Computed values

an isolated neutral Co–Os atom pair (lowest electronic state found, classical scattering by the repulsive part of the potential, by centre-of-mass energy) was studied in scalar-relativistic ωB97M-V (remark: not checked against measurements), where its momentum-transfer cross section (at 100 eV) equals 3.97 Å², its momentum-transfer cross section (at 300 eV) equals 2.65 Å², its momentum-transfer cross section (at 1000 eV) equals 1.57 Å² and its momentum-transfer cross section (at 3000 eV) equals 0.882 Å². Within scalar-relativistic CCSD(T), an isolated neutral Ni–Ta atom pair (lowest electronic state found, classical scattering by the repulsive part of the potential, by centre-of-mass energy) (remark: not checked against measurements; less sure, as one determinant describes the pair poorly) is found to have a momentum-transfer cross section (at 100 eV) of 3.94 Å² and a momentum-transfer cross section (at 300 eV) of 2.62 Å². an isolated neutral Rb–Tl atom pair (lowest electronic state found, classical scattering by the repulsive part of the potential, by centre-of-mass energy) was studied in scalar-relativistic CCSD(T) (remark: not checked against measurements), where its momentum-transfer cross section (at 100 eV) equals 5.60 Å², its momentum-transfer cross section (at 300 eV) equals 3.51 Å², its momentum-transfer cross section (at 1000 eV) equals 2.00 Å² and its momentum-transfer cross section (at 3000 eV) equals 1.09 Å². an isolated pair of neutral As and Ba atoms (lowest electronic state found, classical scattering by the repulsive part of the potential, by centre-of-mass energy) was studied in scalar-relativistic r2SCAN (remark: not checked against measurements), where its momentum-transfer cross section (at 100 eV) equals 5.28 Å², its momentum-transfer cross section (at 300 eV) equals 3.23 Å², its momentum-transfer cross section (at 1000 eV) equals 1.76 Å² and its momentum-transfer cross section (at 3000 eV) equals 0.921 Å². Within scalar-relativistic Hartree-Fock, an isolated neutral H–Hg atom pair (lowest electronic state found, classical scattering by the repulsive part of the potential, by centre-of-mass energy) (remark: not checked against measurements) is found to have a momentum-transfer cross section (at 100 eV) of 1.23 Å², a momentum-transfer cross section (at 300 eV) of 0.613 Å², a momentum-transfer cross section (at 1000 eV) of 0.239 Å² and a momentum-transfer cross section (at 3000 eV) of 0.0877 Å². an isolated pair of neutral Si and Fe atoms (lowest electronic state found, classical scattering by the repulsive part of the potential, by centre-of-mass energy) was studied in scalar-relativistic MP2 (remark: not checked against measurements; far from CCSD(T), as second order isn't enough), where its momentum-transfer cross section (at 100 eV) equals 2.84 Å², its momentum-transfer cross section (at 300 eV) equals 1.74 Å², its momentum-transfer cross section (at 1000 eV) equals 0.841 Å² and its momentum-transfer cross section (at 3000 eV) equals 0.384 Å². an isolated neutral He–Tc atom pair (lowest electronic state found, classical scattering by the repulsive part of the potential, by centre-of-mass energy) was studied in scalar-relativistic ωB97M-V (remark: not checked against measurements), where its momentum-transfer cross section (at 100 eV) equals 1.55 Å², its momentum-transfer cross section (at 300 eV) equals 0.801 Å², its momentum-transfer cross section (at 1000 eV) equals 0.328 Å² and its momentum-transfer cross section (at 3000 eV) equals 0.115 Å². an isolated neutral Ga–Os atom pair (lowest electronic state found, classical scattering by the repulsive part of the potential, by centre-of-mass energy) was studied in scalar-relativistic MP2 (remark: not checked against measurements; less sure, as one determinant describes the pair poorly), where its momentum-transfer cross section (at 100 eV) equals 4.52 Å².